Computed values

At the PBEsol ΔSCF on r2SCAN+rVV10 geometries level, an As atom (bonded to 3 H, and to Si of the surface) of intact adsorbed AsH3 on bare Si(100) p(2×2) surface with tilted dimers (0.85 nm⁻² coverage) (remark: its lab check passed, but had no case like this; its calibration, in a metal, may not carry over; at best metastable, as a reacted form is lower) shows a core-level As 3d5/2 binding energy (from the vacuum level of the adsorbate-free surface, calibrated to one measured line) of 48.43 eV.

According to RPBE ΔSCF on r2SCAN+rVV10 geometries, an As atom (bonded to 4 Mo of the surface) of reacted AsH3 (split into As (on Mo) and 3 × H (on Mo)) on bare Mo(110) surface (0.89 nm⁻² coverage) (remark: its lab check passed, but had no case like this; its calibration, in a metal, may not carry over; other products may be lower) has a core-level As 3d5/2 binding energy (from the Fermi level, calibrated to one measured line) of 40.24 eV.